First-principles data

compound & space group & system & method & magnetic moment [μB/atom] \\
\hline
monoclinic Cs$_2$BiVO$_4$ & C2, #5 & - & r²SCAN & 0.2 \\
rock-salt VO & Fm$\bar{3}$m, #225 & +3% biaxial strain in the (110) plane & PBEsol & 0.0 \\